Simulation summary

1. Al at the Σ5 (310)/[001] symmetric tilt GB in body-centred cubic Mo, most favorable interstitial site, 1 solute per 0.78 nm² of boundary: DFT (r2SCAN) (remark: this method missed its lab check) solute binding energy relative to a substitutional site in bulk Mo, negative if bound 1.54 eV